* MgCdZn₂S₄ (R3m), -3.6% uniaxial strain along [11-20], other dimensions held: LDA strain-induced change in total energy 9.518 meV/atom, uniaxial stress σ (positive in tension) -4.173 GPa
* Ac₂YTl₃Te₆ (C2/m), +2% biaxial strain in the (010) plane: r²SCAN strain-induced change in total energy 5.266 meV/atom, mean in-plane stress (negative in compression) 1.054 GPa
* Cs2PoBrCl5 (I4mm), +2% biaxial strain in the (100) plane: GGA-PBEsol strain-induced change in total energy 1.618 meV/atom, mean in-plane stress (negative in compression) 0.374 GPa
* MgHg3SeTe3 (R3m), -1.6% biaxial strain in the (0001) plane: GGA-PBEsol strain-induced change in total energy 3.898 meV/atom, mean in-plane stress (negative in compression) -1.200 GPa
* Sn6Si3Ge (R3m), +1% uniaxial strain along [11-20]: vdW-DF2 strain-induced change in total energy 0.442 meV/atom, uniaxial stress σ (positive in tension) 0.524 GPa
* indium vanadate-V, -0.75% biaxial strain in the (100) plane: r²SCAN strain-induced change in total energy 1.003 meV/atom, mean in-plane stress (negative in compression) -1.960 GPa
* MgZn₂S₂Se (I4̄m2), +2.25% shear strain between [110] and [001]: PET-MAD-S 1.6 (machine-learned potential) strain-induced change in total energy 1.290 meV/atom, tangential stress 0.855 GPa
* PtAg₃ (Pm3̄m), +2% uniaxial strain along [001]: MACE-MPA-0 (machine-learned potential) strain-induced change in total energy 1.420 meV/atom, uniaxial stress σ (positive in tension) 1.355 GPa
* zinc-blende beryllium selenide (F4̄3m), +1% biaxial strain in the (001) plane, other dimensions held: GFN1-xTB (tight binding) strain-induced change in total energy 2.194 meV/atom, mean in-plane stress (negative in compression) 2.005 GPa
* TeSe₂ (C2), -1% uniaxial strain along [010]: PET-OMat-S+D3(BJ) (machine-learned potential) (remark: doubtful: it relaxed to a cell whose proportions differ from the given one's by over 8%) strain-induced change in total energy 0.281 meV/atom, uniaxial stress σ (positive in tension) -0.272 GPa
* Zr4GeSi (I422), -4.5% biaxial strain in the (100) plane: MACE-MPA-0 (machine-learned potential) strain-induced change in total energy 59.34 meV/atom, mean in-plane stress (negative in compression) -11.35 GPa
* SnSi₄Ge₂C (Cm), -3% biaxial strain in the (001) plane: r²SCAN (remark: doubtful) strain-induced change in total energy 16.00 meV/atom
* CsScS₂ (P6₃/mmc), -4.5% uniaxial strain along [1-100], other dimensions held: MACE-MPA-0+D3(BJ) (machine-learned potential) strain-induced change in total energy 14.24 meV/atom, uniaxial stress σ (positive in tension) -4.078 GPa
* La₂FeAlO₆ (I4/m), -1.5% biaxial strain in the (001) plane: SevenNet-0 (machine-learned potential) (remark: not the ground state) strain-induced change in total energy 4.303 meV/atom, mean in-plane stress (negative in compression) -3.969 GPa
* body-centered tetragonal indium, +2% uniaxial strain along [001]: GGA-PBEsol (remark: doubtful: the k-mesh, or the interpolation on it, may be too coarse) strain-induced change in total energy 0.462 meV/atom, uniaxial stress σ (positive in tension) 0.243 GPa
* In2AlAsSb2 (P3m1), -1% biaxial strain in the (0001) plane: r²SCAN+SOC strain-induced change in total energy 2.102 meV/atom, mean in-plane stress (negative in compression) -1.100 GPa